Crystal & Space group & Method & Result \\
\hline
BaInSn4 & P6/mmm & r2SCAN & solar absorptance αs (flat surface) 28 %; −Re(ε)/Im(ε) at a wavelength of 250 nm 0.87; reflectance at 250 nm 60 %; light transmittance τv of a layer of thickness 10 nm under daylight illumination 21 % \\
Y3CdC & Pm-3m & r²SCAN+rVV10 & solar absorptance αs (flat surface) 56 %; −Re(ε)/Im(ε) at a wavelength of 633 nm 0.00; reflectance at 633 nm 37 %; light transmittance τv of a layer of thickness 10 nm under daylight illumination 29 %; 633 nm reflectivity contrast between light polarizations 0 points; avg. imaginary dielectric constant from band-to-band transitions (800–2500 nm) 15.6 \\
YNiGa & Pnma & r2SCAN & solar absorptance αs (flat surface) 41 %; −Re(ε)/Im(ε) at a wavelength of 633 nm 0.18; reflectance at 633 nm 57 %; T_vis (10 nm film) 30 % \\
PbNbS2 & P63/mmc & r²SCAN+rVV10 & solar absorptance αs (flat surface) 52 %; −Re(ε)/Im(ε) at a wavelength of 633 nm 0.00; reflectance at 633 nm 38 %; light transmittance τv of a layer of thickness 10 nm under daylight illumination 38 %; 633 nm reflectivity contrast between light polarizations 17 points; second-largest principal plasma energy ħω_p as a fraction of the largest 1 \\